Relaxed structures from a DFT study of these cases:
- an O vacancy with added H near the interface of Al2O3 on As-terminated GaAs(001)
- an O vacancy near the interface of Al2O3 on As-terminated GaAs(001)

They can include metastable forms and reference structures, such as a clean host or a free molecule. Learned potentials proposed many of the starting structures, and made any amorphous part.

A periodic cell (Al56As56Ga48H5O77, net moment 1 μB), relaxed in r2SCAN:
242
Lattice="11.3358 0 0 0 11.3358 0 -0.0883 -0.3394 31.3893" pbc="T T T"
As 9.633 3.454 0.041
As 3.653 3.522 0.253
As 1.141 6.525 0.271
As 7.543 7.289 0.305
As 0.885 0.391 0.377
H 0.072 5.468 0.498
As 10.34 10.007 0.555
As 4.863 10.139 0.734
As 6.573 0.574 0.921
Ga 8.584 5.265 1.395
Ga 11.17 2.506 1.62
Ga 2.717 5.256 1.691
Ga 5.389 2.667 1.751
Ga 0.05 8.054 1.817
Ga 5.905 8.163 1.875
Ga 2.766 11.006 1.887
Ga 8.588 10.924 2.08
As 7.083 3.957 3.006
As 4.246 6.724 3.05
As 9.849 6.663 3.121
As 1.327 3.835 3.151
As 9.947 1.149 3.295
As 4.134 1.154 3.283
As 1.452 9.472 3.254
As 7.152 9.523 3.45
Ga 5.659 5.313 4.5
Ga 8.42 2.556 4.581
Ga 11.281 5.279 4.561
Ga 2.878 8.056 4.621
Ga 0.011 10.958 4.636
Ga 2.72 2.529 4.684
Ga 8.557 8.027 4.718
Ga 5.614 11.023 4.665
As 7.06 1.103 6.031
As 4.235 3.935 6
As 9.864 3.909 6.034
As 1.404 6.666 6.004
As 7.038 6.666 6.048
As 4.224 9.545 6.041
As 1.383 1.04 6.082
As 9.945 9.531 6.057
Ga 5.628 2.508 7.436
Ga 0.025 8.108 7.444
Ga 5.653 8.136 7.45
Ga 8.487 10.973 7.432
Ga 11.275 2.462 7.453
Ga 2.818 5.301 7.461
Ga 8.461 5.287 7.481
Ga 2.813 10.958 7.481
As 9.883 1.043 8.882
As 4.241 1.068 8.861
As 1.386 3.868 8.862
As 7.044 3.878 8.89
As 4.229 6.732 8.875
As 9.905 6.721 8.854
As 1.402 9.522 8.881
As 7.073 9.555 8.859
Ga 2.81 2.461 10.292
Ga 8.461 2.46 10.3
Ga 5.649 5.324 10.294
Ga 11.299 5.289 10.274
Ga 2.816 8.13 10.313
Ga 8.491 8.129 10.281
Ga 11.299 10.926 10.282
Ga 5.669 10.996 10.277
As 1.391 1.006 11.67
As 7.09 1.037 11.739
As 4.234 3.911 11.696
As 9.842 3.921 11.7
As 1.391 6.681 11.701
As 7.088 6.715 11.723
As 9.871 9.531 11.729
As 4.242 9.584 11.681
Ga 11.248 2.422 13
Ga 5.694 2.53 13.094
Ga 11.269 8.054 13.102
Ga 5.686 8.195 13.072
Ga 2.831 10.973 13.134
Ga 2.806 5.288 13.152
Ga 8.454 5.305 13.234
Ga 8.488 10.949 13.207
As 1.355 3.746 14.415
As 4.267 1.149 14.474
As 9.942 1.07 14.533
As 4.295 6.788 14.492
As 1.374 9.466 14.459
As 7.037 9.512 14.618
As 7.041 3.857 14.671
As 9.918 6.699 14.66
Ga 11.233 5.001 15.905
Ga 2.819 8.136 15.913
Ga 0.101 10.96 15.896
Ga 5.664 11.103 15.918
Ga 2.802 2.471 15.953
Ga 5.493 5.272 16.008
Ga 8.529 2.405 16.09
Ga 8.559 8.202 16.116
As 1.929 6.022 17.003
As 9.552 10.151 17.137
As 3.687 10.169 17.156
As 1.832 0.627 17.365
As 3.71 4.3 17.418
As 10.145 3.541 17.507
As 7.101 6.63 17.467
As 7.01 1.015 17.563
H 5.911 2.103 17.717
H 1.464 6.264 18.422
Al 8.739 5.175 18.597
Al 9.95 9.87 19.424
Al 4.051 10.325 19.537
O 9.765 6.094 19.699
Al 6.54 7.3 19.709
O 10.842 8.37 19.932
H 5.661 8.761 20.006
O 5.204 0.311 20.122
O 8.309 10.111 20.116
O 8.165 4.353 20.177
O 2.15 7.549 20.198
O 2.385 10.446 20.153
Al 7.189 0.131 20.297
O 2.669 2.02 20.306
O 5.045 6.419 20.292
Al 1.106 9.114 20.375
O 11.258 10.717 20.447
Al 1.368 0.636 20.451
O 5.43 3.331 20.477
Al 3.914 7.801 20.527
O 8.177 1.615 20.591
Al 4.39 1.871 20.61
O 0.192 2.022 20.635
O 0.348 4.665 20.657
O 2.825 4.714 20.78
Al 1.551 5.953 20.781
O 7.824 7.656 20.84
Al 7.193 3.108 20.862
Al 9.632 7.413 20.936
Al 1.515 3.316 20.966
Al 9.885 4.76 20.952
Al 4.564 4.871 21.123
Al 9.92 1.673 21.304
Al 7.856 9.217 21.827
O 9.64 3.28 22.092
O 7.177 10.915 22.129
O 9.777 6.062 22.192
O 9.593 8.93 22.154
O 1.025 9.104 22.151
O 1.7 0.658 22.314
O 3.762 7.838 22.304
O 4.371 1.712 22.384
Al 10.892 10.17 22.394
O 10.07 0.437 22.539
O 1.346 6.414 22.504
O 6.957 2.907 22.65
O 4.846 4.975 22.802
O 1.478 3.48 22.908
Al 3.334 0.394 23.011
Al 2.088 7.975 22.955
O 4.154 10.29 22.99
O 6.68 8.532 23.145
Al 4.936 8.824 23.229
Al 8.539 3.066 23.458
Al 1.329 1.848 23.613
Al 5.51 2.363 23.553
Al 1.322 5.11 23.702
Al 7.557 0.178 23.755
Al 9.544 5.944 23.908
O 11.216 10.38 24.192
O 8.603 1.555 24.282
O 6.039 0.845 24.414
O 8.502 4.524 24.39
O 2.732 1.136 24.51
Al 4.625 5.129 24.535
O 8.75 7.398 24.453
Al 10.047 0.437 24.578
O -0.053 1.843 24.646
O 2.746 5.634 24.61
O 2.08 8.526 24.628
O 8.679 10.409 24.591
O 11.107 5.391 24.654
O 4.946 3.356 24.847
Al 6.746 7.672 24.799
O 4.918 8.227 24.893
O 6.312 5.959 25.07
Al 9.124 8.877 25.353
Al 0.787 9.535 25.378
Al 3.494 8.976 25.78
Al 7.519 4.918 25.858
O 4.244 10.565 26.001
Al 5.625 0.297 26.058
Al 2.85 0.539 26.195
O 7.565 8.526 26.259
O 10.744 8.746 26.276
Al -0.015 1.998 26.436
Al 2.738 6.011 26.387
O 1.887 10.363 26.404
O 10.3 0.526 26.523
O 4.168 5.03 26.465
Al 10.833 5.128 26.473
O 9.019 5.645 26.628
Al 4.747 3.383 26.657
O 4.49 1.518 26.81
O 1.724 1.889 26.818
O 6.565 3.807 26.927
O 7.019 0.022 26.967
O 10.617 3.487 26.99
O 1.137 5.611 26.98
O 3.167 7.674 26.951
Al 7.709 8.409 27.986
Al 11.129 8.687 28.096
Al 10.338 0.317 28.292
O 3.756 3.145 28.403
Al 8.852 5.67 28.411
O 7.428 6.742 28.488
Al 1.768 2.378 28.562
O 9.413 8.605 28.603
Al 6.961 0.135 28.683
Al 4.461 1.404 28.738
O 11.225 1.777 28.71
Al 6.816 3.572 28.71
O 10.559 5.517 28.725
O 1.051 7.626 28.681
Al 2.97 7.712 28.746
O 0.2 10.34 28.669
O 8.478 4.033 28.873
Al 1.054 5.745 28.914
O 5.152 -0.236 28.995
O 2.679 0.884 29.05
O 6.248 1.931 28.988
O 8.819 0.011 29.143
Al 10.565 3.546 29.073
O 2.923 5.9 29.057
O 1.087 3.899 29.156
O 7.118 9.53 29.242
O 4.852 7.791 29.275
O 5.666 4.859 29.366
O 2.955 9.43 29.365
Al 1.762 10.745 29.546
Al 3.913 4.487 29.608
Al 6.11 6.565 29.729
Al 4.768 9.546 29.732
Al 8.816 9.712 29.964
H 6.865 0.405 30.853

A periodic cell (Al56As56Ga48H5O77, net moment 1 μB), relaxed in r2SCAN:
242
Lattice="11.3358 0 0 0 11.3358 0 -0.0883 -0.3394 31.3893" pbc="T T T"
As 9.654 3.42 0.035
As 3.679 3.512 0.246
As 1.124 6.513 0.259
As 7.531 7.215 0.291
As 1.113 0.5 0.405
H 0.066 5.452 0.509
As 10.302 10.03 0.493
As 4.921 10.126 0.725
As 6.612 0.572 0.911
Ga 8.59 5.224 1.382
Ga 11.259 2.461 1.554
Ga 5.43 2.654 1.739
Ga 2.731 5.257 1.671
Ga -0.003 8.113 1.734
Ga 5.937 8.146 1.86
Ga 2.874 11.049 1.875
Ga 8.617 10.884 2.032
As 7.117 3.934 3.011
As 4.269 6.716 3.039
As 1.356 3.825 3.134
As 9.881 6.654 3.091
As 9.984 1.13 3.247
As 1.49 9.478 3.184
As 4.217 1.155 3.311
As 7.181 9.508 3.439
Ga 5.689 5.305 4.48
Ga 11.314 5.277 4.529
Ga 8.479 2.526 4.555
Ga 2.887 8.065 4.579
Ga 0.057 10.948 4.578
Ga 2.76 2.525 4.665
Ga 8.597 8.015 4.688
Ga 5.672 11.008 4.67
As 7.12 1.088 6.032
As 4.274 3.926 5.995
As 9.907 3.899 6.017
As 1.44 6.661 5.986
As 7.076 6.657 6.034
As 4.253 9.531 6.025
As 9.994 9.523 6.029
As 1.418 1.027 6.058
Ga -0.017 2.452 7.425
Ga 5.675 2.494 7.415
Ga 2.859 5.298 7.439
Ga 0.064 8.1 7.417
Ga 5.689 8.126 7.424
Ga 8.544 10.957 7.413
Ga 8.503 5.276 7.457
Ga 2.851 10.95 7.455
As 4.285 1.054 8.849
As 1.431 3.858 8.848
As 9.949 6.711 8.843
As 7.12 9.539 8.844
As 9.935 1.031 8.874
As 7.09 3.867 8.88
As 4.272 6.724 8.868
As 1.442 9.512 8.87
Ga 8.511 2.448 10.278
Ga 2.857 2.452 10.268
Ga 0.01 5.278 10.252
Ga 5.697 5.315 10.273
Ga 2.857 8.123 10.294
Ga 8.535 8.118 10.262
Ga 0.011 10.915 10.267
Ga 5.718 10.98 10.252
As 1.439 0.996 11.663
As 7.141 1.021 11.726
As 4.285 3.9 11.684
As 9.893 3.909 11.693
As 1.435 6.669 11.698
As 7.139 6.702 11.718
As 9.916 9.52 11.726
As 4.29 9.571 11.672
Ga 11.293 2.407 12.987
Ga 5.746 2.514 13.068
Ga 2.864 5.281 13.131
Ga -0.023 8.043 13.091
Ga 5.728 8.176 13.053
Ga 2.884 10.966 13.112
Ga 8.506 5.289 13.217
Ga 8.539 10.942 13.194
As 1.422 3.723 14.402
As 1.427 9.456 14.447
As 4.318 1.145 14.46
As 9.997 1.058 14.542
As 4.362 6.759 14.496
As 7.069 9.509 14.604
As 7.094 3.839 14.657
As 9.952 6.693 14.677
Ga 2.87 2.462 15.949
Ga 0 5.004 15.876
Ga 2.873 8.116 15.88
Ga 0.161 10.941 15.89
Ga 5.713 11.108 15.9
Ga 5.578 5.248 16.014
Ga 8.568 2.4 16.072
Ga 8.568 8.227 16.114
As 2.009 6.011 17.015
As 9.62 10.131 17.147
As 3.727 10.159 17.121
As 1.899 0.611 17.362
As 3.779 4.283 17.427
As 10.233 3.514 17.528
As 7.06 6.668 17.542
As 7.057 1.011 17.558
H 5.973 2.109 17.718
Al 9.089 5.495 18.096
H 1.517 6.237 18.432
Al 9.968 9.854 19.433
Al 4.047 10.442 19.455
O 9.593 6.11 19.669
Al 6.974 6.352 20.026
O 10.872 8.319 19.952
O 5.191 0.351 20.099
H 4.746 8.947 20.08
O 8.32 10.159 20.105
O 2.231 7.545 20.211
O 2.447 10.415 20.19
Al 7.205 0.201 20.257
O 2.614 2.027 20.332
O 5.157 6.284 20.411
Al 1.14 9.111 20.4
O -0.028 10.681 20.419
Al 1.352 0.633 20.467
O 8.107 1.755 20.548
O 5.34 3.296 20.517
O 0.142 2.027 20.61
O 0.261 4.712 20.639
O 7.703 4.772 20.61
Al 3.977 7.591 20.638
Al 4.33 1.846 20.655
O 2.756 4.722 20.779
Al 1.499 5.974 20.792
O 7.783 7.678 20.864
Al 7.08 3.194 20.977
Al 1.428 3.331 20.972
Al 9.775 4.834 20.951
Al 9.616 7.483 20.985
Al 4.483 4.777 21.192
Al 9.862 1.722 21.279
Al 7.819 9.256 21.817
O 9.52 3.339 22.023
O 9.574 8.984 22.127
O 7.16 10.965 22.094
O 9.781 6.123 22.191
O 1.014 9.098 22.167
O 1.631 0.655 22.328
O 4.308 1.683 22.418
O 3.755 7.787 22.367
Al 10.891 10.211 22.404
O 10.034 0.462 22.47
O 1.32 6.419 22.513
O 6.883 2.868 22.724
O 1.401 3.487 22.907
O 4.752 4.906 22.854
O 4.073 10.268 22.941
Al 3.26 0.372 23.04
Al 2.067 7.97 23
O 6.641 8.581 23.145
Al 4.899 8.846 23.266
Al 8.487 3.083 23.472
Al 1.272 1.853 23.646
Al 5.434 2.327 23.61
Al 7.527 0.19 23.748
Al 1.28 5.121 23.734
Al 9.52 5.973 23.922
O 11.19 10.416 24.192
O 8.584 1.56 24.269
O 6.001 0.811 24.426
O 8.467 4.554 24.371
O 8.718 7.433 24.433
O 2.675 1.125 24.527
Al 10.005 0.443 24.646
Al 4.572 5.115 24.585
O 2.702 5.65 24.637
O 8.652 10.418 24.579
O 11.226 1.851 24.677
O 11.07 5.416 24.667
O 2.04 8.546 24.652
Al 6.706 7.69 24.808
O 4.88 3.336 24.886
O 4.889 8.258 24.92
O 6.274 5.971 25.052
Al 9.085 8.891 25.375
Al 0.743 9.56 25.402
Al 3.446 8.997 25.82
Al 7.485 4.94 25.861
O 4.204 10.58 26.006
Al 5.595 0.292 26.087
Al 2.814 0.564 26.24
O 7.522 8.536 26.252
O 10.703 8.77 26.288
Al 2.711 6.02 26.433
O 1.855 10.38 26.417
O 10.255 0.506 26.541
Al -0.069 2.001 26.497
O 4.15 5.046 26.472
Al 10.795 5.154 26.518
O 8.974 5.676 26.618
Al 4.714 3.389 26.694
O 4.468 1.525 26.82
O 1.688 1.937 26.797
O 6.545 3.815 26.916
O 7.002 0.023 26.97
O 10.547 3.503 26.979
O 1.108 5.615 26.989
O 3.138 7.686 26.97
Al 7.656 8.407 27.983
Al 11.085 8.697 28.14
Al 10.294 0.287 28.33
O 3.721 3.161 28.398
Al 8.812 5.696 28.412
O 7.371 6.739 28.468
Al 1.752 2.396 28.551
O 9.353 8.604 28.595
Al 6.936 0.144 28.69
O 11.182 1.777 28.653
Al 6.802 3.581 28.706
O 10.528 5.54 28.68
O 1.023 7.637 28.696
O 0.187 10.345 28.698
Al 4.439 1.415 28.752
Al 2.948 7.723 28.773
O 8.46 4.051 28.869
Al 1.023 5.754 28.943
O 5.131 -0.216 29
O 2.663 0.881 28.955
O 6.229 1.945 28.974
O 2.897 5.896 29.035
Al 10.516 3.548 29.071
O 1.039 3.898 29.145
O 8.764 -0.03 29.153
O 7.019 9.505 29.225
O 5.639 4.851 29.333
O 4.819 7.772 29.286
O 2.962 9.442 29.37
Al 3.894 4.496 29.618
Al 1.774 10.764 29.567
Al 6.075 6.547 29.738
Al 4.802 9.538 29.723
Al 8.71 9.659 30.022
H 6.902 0.427 30.844

A periodic cell (Al56As56Ga48H5O77, charge +1), relaxed in r2SCAN:
242
Lattice="11.3358 0 0 0 11.3358 0 -0.0883 -0.3394 31.3893" pbc="T T T"
As 9.617 3.443 0.06
As 3.649 3.519 0.253
As 1.156 6.529 0.278
As 7.544 7.295 0.281
As 0.879 0.393 0.378
H 0.091 5.471 0.515
As 10.336 10.008 0.547
As 4.867 10.142 0.738
As 6.58 0.578 0.913
Ga 8.596 5.281 1.391
Ga 11.185 2.513 1.618
Ga 5.407 2.679 1.738
Ga 2.738 5.264 1.693
Ga 0.063 8.072 1.811
Ga 5.927 8.174 1.87
Ga 2.778 11.019 1.881
Ga 8.602 10.937 2.075
As 7.104 3.969 2.999
As 4.276 6.733 3.047
As 9.872 6.676 3.117
As 1.349 3.845 3.151
As 4.157 1.167 3.277
As 9.97 1.156 3.293
As 1.474 9.483 3.25
As 7.176 9.533 3.447
Ga 5.694 5.328 4.494
Ga 8.453 2.575 4.57
Ga 11.312 5.297 4.553
Ga 2.913 8.074 4.609
Ga 0.044 10.974 4.63
Ga 2.754 2.547 4.679
Ga 8.591 8.046 4.711
Ga 5.644 11.041 4.655
As 7.099 1.118 6.022
As 4.277 3.95 5.995
As 9.904 3.924 6.029
As 1.446 6.684 5.996
As 7.08 6.68 6.045
As 4.263 9.56 6.036
As 1.422 1.054 6.079
As 9.985 9.548 6.053
Ga -0.014 2.483 7.443
Ga 5.68 2.529 7.425
Ga 2.87 5.324 7.446
Ga 0.077 8.132 7.43
Ga 5.702 8.157 7.438
Ga 8.533 10.997 7.418
Ga 8.515 5.31 7.473
Ga 2.861 10.979 7.473
As 1.444 3.89 8.849
As 9.97 6.742 8.847
As 7.129 9.575 8.849
As 4.298 1.089 8.852
As 9.934 1.062 8.878
As 7.104 3.896 8.885
As 4.285 6.751 8.87
As 1.454 9.543 8.88
Ga 2.873 2.49 10.271
Ga 8.525 2.485 10.295
Ga 0.04 5.317 10.258
Ga 5.721 5.35 10.277
Ga 2.879 8.154 10.299
Ga 8.565 8.16 10.258
Ga 0.019 10.953 10.274
Ga 5.732 11.02 10.259
As 1.457 1.04 11.657
As 7.155 1.055 11.735
As 4.309 3.933 11.685
As 9.929 3.949 11.691
As 1.469 6.7 11.707
As 7.174 6.743 11.701
As 4.306 9.61 11.667
As 9.937 9.553 11.732
Ga -0.008 2.453 12.995
Ga 5.779 8.233 13.027
Ga 5.755 2.545 13.078
Ga 2.923 5.33 13.143
Ga 0.02 8.087 13.093
Ga 2.889 11 13.105
Ga 8.55 5.34 13.203
Ga 8.56 10.98 13.203
As 1.467 3.781 14.423
As 4.339 1.149 14.468
As 10.034 1.096 14.529
As 4.418 6.84 14.479
As 1.455 9.5 14.454
As 7.15 3.87 14.623
As 7.081 9.556 14.605
As 9.997 6.74 14.671
Ga 2.788 2.347 15.929
Ga 0.031 5.048 15.902
Ga 5.765 5.403 15.943
Ga 2.972 8.24 15.883
Ga 0.171 10.969 15.903
Ga 5.699 11.115 15.952
Ga 8.591 2.412 16.061
Ga 8.624 8.297 16.084
As 2.027 6.173 16.983
As 9.569 10.248 17.118
As 3.806 4.414 17.21
As 3.769 10.172 17.267
As 1.903 0.587 17.423
As 7.048 1.085 17.534
As 10.307 3.488 17.503
As 7.197 6.701 17.52
H 5.964 2.193 17.609
Al 9.199 5.477 18.077
H 1.787 6.534 18.428
Al 9.835 9.913 19.418
Al 4.385 4.636 19.556
O 9.661 6.071 19.666
Al 4.107 10.194 19.714
O 10.659 8.407 19.888
Al 7.086 6.275 19.983
O 5.152 0.35 20.131
O 1.839 7.561 20.111
O 8.19 10.157 20.102
O 5.307 3.2 20.231
O 2.392 10.423 20.196
Al 7.065 0.176 20.335
O 2.551 2.138 20.328
O 5.358 5.968 20.288
Al 1.018 9.082 20.344
Al 1.304 0.584 20.425
H 5.025 9.043 20.365
O 11.219 10.701 20.403
O 7.812 4.671 20.526
O 8.024 1.712 20.587
Al 4.264 1.818 20.642
O 0.038 1.96 20.599
O 0.345 4.666 20.633
O 3.05 5.079 20.72
Al 1.499 6.023 20.757
Al 6.994 3.184 20.907
Al 9.784 4.79 20.937
O 7.788 7.614 20.852
Al 1.252 3.199 21.048
Al 9.598 7.482 20.977
Al 9.766 1.671 21.296
Al 4.273 6.074 21.724
Al 7.742 9.21 21.781
O 9.527 3.308 22.041
O 0.912 9.096 22.138
O 7.086 10.924 22.136
O 9.794 6.094 22.172
O 9.491 8.969 22.151
O 1.616 0.693 22.293
O 3.735 7.634 22.338
O 4.281 1.665 22.404
Al 10.81 10.18 22.395
O 9.967 0.436 22.506
O 1.367 6.373 22.519
O 6.79 2.914 22.671
O 1.397 3.472 22.896
Al 2.053 8.002 22.881
O 3.926 10.161 22.939
Al 3.23 0.333 23.012
O 4.87 5.187 23.008
O 6.611 8.509 23.109
Al 4.86 8.768 23.143
Al 8.409 3.095 23.433
Al 1.268 1.834 23.648
Al 5.394 2.31 23.611
Al 1.274 5.113 23.745
Al 7.486 0.169 23.761
Al 9.492 5.957 23.893
O 8.519 1.574 24.242
O 11.153 10.414 24.18
O 5.951 0.796 24.431
O 8.431 4.548 24.375
O 8.698 7.407 24.434
O 2.662 1.093 24.511
Al 9.968 0.451 24.601
O 11.042 5.382 24.643
O 2.021 8.524 24.583
O 8.619 10.423 24.6
O 11.209 1.855 24.657
Al 4.593 5.155 24.715
O 2.667 5.557 24.714
Al 6.679 7.677 24.803
O 4.87 8.222 24.849
O 4.847 3.343 24.879
O 6.282 5.986 25.205
Al 9.066 8.881 25.349
Al 0.73 9.529 25.345
Al 3.443 8.929 25.735
Al 7.496 4.917 25.905
O 4.163 10.527 25.998
Al 5.554 0.244 26.085
Al 2.78 0.509 26.212
O 7.513 8.531 26.252
O 10.689 8.746 26.254
O 1.79 10.363 26.401
O 10.219 0.532 26.526
Al 11.257 1.995 26.463
Al 10.774 5.112 26.452
Al 2.67 5.967 26.482
O 4.135 5.016 26.551
Al 4.696 3.342 26.697
O 8.998 5.645 26.655
O 4.429 1.478 26.823
O 1.67 1.888 26.811
O 6.527 3.769 26.929
O 3.11 7.66 26.94
O 6.962 -0.006 26.974
O 10.555 3.488 26.996
O 1.04 5.608 27.013
Al 7.664 8.395 27.978
Al 11.084 8.686 28.078
Al 10.279 0.305 28.297
O 3.711 3.12 28.409
Al 8.814 5.664 28.449
O 7.38 6.728 28.479
Al 1.716 2.365 28.562
O 9.369 8.59 28.591
Al 6.914 0.111 28.692
O 11.172 1.77 28.693
Al 6.772 3.552 28.719
O 0.999 7.625 28.685
Al 2.916 7.711 28.741
O 0.147 10.335 28.669
Al 4.41 1.378 28.756
O 10.5 5.499 28.828
O 8.428 4.02 28.885
Al 0.986 5.741 28.945
O 5.105 -0.257 29.002
O 2.625 0.867 29.041
O 6.197 1.912 28.992
O 2.868 5.883 29.002
Al 10.519 3.546 29.105
O 8.768 -0.013 29.153
O 1.047 3.883 29.168
O 7.07 9.506 29.242
O 4.797 7.769 29.285
O 5.622 4.847 29.364
O 2.912 9.42 29.372
Al 1.713 10.729 29.544
Al 3.867 4.481 29.596
Al 6.07 6.553 29.726
Al 4.727 9.524 29.739
Al 8.771 9.679 29.97
H 6.869 0.401 30.844

A periodic cell (Al56As56Ga48H5O77, net moment 1 μB), relaxed in r2SCAN:
242
Lattice="11.3358 0 0 0 11.3358 0 -0.0883 -0.3394 31.3893" pbc="T T T"
As 9.626 3.448 0.043
As 3.648 3.519 0.255
As 1.137 6.523 0.277
As 7.536 7.282 0.31
As 0.885 0.39 0.377
H 0.069 5.465 0.501
As 10.332 10.008 0.554
As 4.858 10.132 0.741
As 6.567 0.568 0.927
Ga 8.579 5.257 1.393
Ga 11.17 2.493 1.611
Ga 2.712 5.25 1.693
Ga 5.384 2.661 1.75
Ga 0.042 8.053 1.815
Ga 5.902 8.156 1.878
Ga 2.762 11.001 1.885
Ga 8.585 10.918 2.083
As 7.082 3.947 3.005
As 4.245 6.715 3.052
As 9.847 6.654 3.118
As 1.323 3.824 3.15
As 4.132 1.146 3.284
As 9.947 1.141 3.295
As 1.451 9.464 3.252
As 7.152 9.513 3.453
Ga 5.659 5.3 4.496
Ga 8.42 2.546 4.577
Ga 11.28 5.269 4.555
Ga 2.876 8.047 4.617
Ga 0.012 10.947 4.632
Ga 2.719 2.52 4.681
Ga 8.558 8.015 4.714
Ga 5.613 11.014 4.661
As 7.063 1.089 6.028
As 4.238 3.921 5.998
As 9.867 3.897 6.03
As 7.042 6.65 6.044
As 1.406 6.652 6
As 4.226 9.532 6.037
As 1.386 1.026 6.078
As 9.952 9.513 6.053
Ga 11.28 2.449 7.444
Ga 5.633 2.492 7.432
Ga 0.032 8.09 7.442
Ga 5.657 8.119 7.439
Ga 8.493 10.956 7.418
Ga 2.823 5.287 7.454
Ga 8.466 5.271 7.477
Ga 2.817 10.945 7.476
As 7.084 9.533 8.845
As 9.89 1.023 8.869
As 4.248 1.051 8.857
As 1.394 3.85 8.853
As 7.051 3.861 8.887
As 4.237 6.716 8.867
As 9.914 6.698 8.854
As 1.411 9.506 8.88
Ga 2.818 2.449 10.285
Ga 8.47 2.432 10.285
Ga -0.026 5.261 10.271
Ga 5.655 5.308 10.286
Ga 2.831 8.113 10.307
Ga 8.498 8.109 10.269
Ga -0.029 10.913 10.273
Ga 5.682 10.97 10.259
As 1.405 0.985 11.662
As 7.1 1.007 11.723
As 4.244 3.895 11.69
As 9.858 3.875 11.695
As 1.405 6.659 11.69
As 7.102 6.694 11.713
As 9.881 9.51 11.717
As 4.27 9.561 11.676
Ga 11.275 2.393 13.011
Ga 5.703 2.496 13.073
Ga 2.821 5.278 13.146
Ga 11.286 8.039 13.083
Ga 5.702 8.162 13.075
Ga 2.864 10.963 13.113
Ga 8.46 5.261 13.203
Ga 8.492 10.913 13.189
As 1.366 3.74 14.411
As 1.42 9.439 14.424
As 9.921 1.038 14.536
As 4.272 1.139 14.465
As 4.303 6.778 14.494
As 7.049 3.823 14.637
As 9.935 6.658 14.612
As 7.026 9.525 14.632
Ga 0.197 11.011 15.811
Ga 2.807 2.465 15.947
Ga 11.253 4.993 15.914
Ga 2.875 8.174 15.943
Ga 5.5 5.229 15.975
Ga 8.452 8.045 16.032
Ga 5.611 11.09 15.953
Ga 8.544 2.415 16.085
As 1.948 6.042 16.994
As 9.921 9.712 17.093
As 3.695 10.174 17.25
As 1.849 0.617 17.366
As 3.71 4.299 17.405
As 7.12 6.489 17.429
As 7.063 0.978 17.528
As 10.188 3.508 17.503
H 6.048 2.106 17.736
H 1.513 6.288 18.418
Al 8.767 5.136 18.6
H 6.166 9.058 19.139
Al 6.503 7.512 19.546
Al 9.979 9.913 19.481
O 9.763 6.102 19.69
Al 4.162 10.177 19.703
O 10.844 8.4 19.95
O 5.255 0.345 20.136
O 8.381 10.22 20.118
O 8.196 4.332 20.171
O 2.119 7.568 20.248
O 2.404 10.486 20.16
Al 7.175 0.147 20.325
O 2.677 2.054 20.317
O 5.086 6.544 20.292
Al 1.132 9.146 20.411
Al 1.396 0.655 20.481
O 5.43 3.366 20.48
O -0.058 10.747 20.456
O 8.164 1.633 20.604
Al 4.401 1.886 20.618
Al 3.884 7.86 20.634
O 0.2 2.039 20.653
O 0.351 4.688 20.681
O 7.793 7.748 20.75
O 2.839 4.768 20.803
Al 1.544 5.985 20.838
Al 7.186 3.126 20.874
Al 9.594 7.431 20.909
Al 1.527 3.343 20.983
Al 9.884 4.773 20.965
Al 4.596 4.958 21.107
Al 9.921 1.687 21.317
Al 7.849 9.228 21.833
O 9.641 3.292 22.112
O 7.166 10.909 22.141
O 9.723 6.084 22.184
O 9.58 8.936 22.155
O 1.017 9.132 22.19
O 1.702 0.677 22.337
O 4.372 1.699 22.392
O 3.699 7.758 22.424
Al 10.876 10.175 22.426
O 10.065 0.447 22.551
O 1.281 6.438 22.555
O 6.946 2.915 22.661
O 4.864 5.006 22.796
O 1.479 3.498 22.925
Al 3.33 0.393 23.04
Al 2.042 7.988 23.031
O 6.676 8.516 23.128
O 4.111 10.266 23.093
Al 4.923 8.797 23.207
Al 8.529 3.072 23.468
Al 1.326 1.867 23.632
Al 5.5 2.364 23.559
Al 1.307 5.118 23.728
Al 7.533 0.177 23.772
Al 9.53 5.952 23.905
O 11.181 10.381 24.22
O 8.58 1.559 24.29
O 6.01 0.838 24.427
O 8.496 4.53 24.4
O 2.729 1.161 24.529
Al 4.626 5.145 24.527
O 8.748 7.41 24.46
Al 10.027 0.451 24.592
O 2.736 5.651 24.624
O 8.658 10.414 24.602
O -0.066 1.854 24.657
O 11.086 5.394 24.667
O 2.065 8.581 24.699
O 4.935 3.368 24.843
Al 6.766 7.67 24.789
O 4.956 8.226 24.897
O 6.312 5.963 25.075
Al 9.123 8.889 25.366
Al 0.77 9.595 25.438
Al 3.553 8.927 25.763
Al 7.511 4.921 25.866
O 4.169 10.554 26.05
Al 5.572 0.275 26.063
Al 2.802 0.578 26.222
O 7.564 8.527 26.265
O 10.728 8.76 26.305
Al -0.034 2.018 26.449
Al 2.729 6.006 26.405
O 10.262 0.555 26.534
O 4.163 5.035 26.473
Al 10.812 5.141 26.483
O 1.743 10.517 26.487
O 9.002 5.658 26.64
Al 4.737 3.386 26.652
O 4.468 1.523 26.815
O 1.711 1.977 26.815
O 6.555 3.808 26.931
O 6.968 -0.004 26.969
O 10.587 3.503 27.009
O 1.12 5.617 26.99
O 3.169 7.674 26.96
Al 7.69 8.414 27.991
Al 11.104 8.691 28.118
Al 10.316 0.329 28.297
O 3.744 3.154 28.412
Al 8.834 5.683 28.422
O 7.405 6.749 28.495
Al 1.756 2.405 28.564
O 9.389 8.6 28.623
Al 6.937 0.139 28.682
Al 4.443 1.414 28.741
O 11.214 1.784 28.713
Al 6.803 3.578 28.713
O 10.541 5.533 28.739
O 1.039 7.636 28.69
O 0.151 10.341 28.71
Al 2.956 7.72 28.754
O 8.461 4.046 28.887
Al 1.037 5.755 28.921
O 5.131 -0.222 29.017
O 2.656 0.898 29.034
O 6.236 1.937 28.986
O 8.792 0.019 29.142
Al 10.546 3.556 29.071
O 2.909 5.905 29.059
O 1.066 3.913 29.172
O 4.834 7.796 29.29
O 7.096 9.533 29.251
O 5.653 4.865 29.374
O 2.94 9.44 29.367
Al 1.743 10.756 29.52
Al 3.902 4.495 29.612
Al 6.094 6.571 29.736
Al 4.752 9.553 29.738
Al 8.796 9.722 29.966
H 6.858 0.402 30.861
